[DFT (r2SCAN)] CeRu2Ge2 [I4/mmm]: interband contribution to ε2 at 3 eV = 11, interband contribution to ε2 at 5 eV = 9.5
[DFT (r2SCAN)] La3Pt [Pnma]: interband contribution to ε2 at 3 eV = 6.6, interband contribution to ε2 at 5 eV = 6.0
[DFT (r2SCAN)] Hf3Ni2Zn9 [Immm]: interband contribution to ε2 at 0.5 eV = 61, interband contribution to ε2 at 0.75 eV = 49, interband contribution to ε2 at 1 eV = 44, interband contribution to ε2 at 1.25 eV = 32, interband contribution to ε2 at 1.5 eV = 25, interband contribution to ε2 at 2 eV = 16
[DFT (r2SCAN)] Pd5In [C2/m]: interband contribution to ε2 at 0.5 eV = 87, interband contribution to ε2 at 0.75 eV = 56, interband contribution to ε2 at 1 eV = 38, interband contribution to ε2 at 1.25 eV = 30, interband contribution to ε2 at 1.5 eV = 24, interband contribution to ε2 at 2 eV = 17
[DFT (r2SCAN)] ZrCu4Ge2 [P42/mnm]: interband contribution to ε2 at 3 eV = 16, interband contribution to ε2 at 5 eV = 9.4
[DFT (r2SCAN)] TiIr4Al3 [I4/mmm]: interband contribution to ε2 at 3 eV = 17, interband contribution to ε2 at 5 eV = 11
[DFT (r2SCAN)] Zn9GaAl2 [P4/mmm]: interband contribution to ε2 at 3 eV = 12, interband contribution to ε2 at 5 eV = 1.5
[DFT (r2SCAN)] Hf2CuSb3 [P-4m2]: interband contribution to ε2 at 0.5 eV = 31, interband contribution to ε2 at 0.75 eV = 28, interband contribution to ε2 at 1 eV = 29, interband contribution to ε2 at 1.25 eV = 20, interband contribution to ε2 at 1.5 eV = 19, interband contribution to ε2 at 2 eV = 16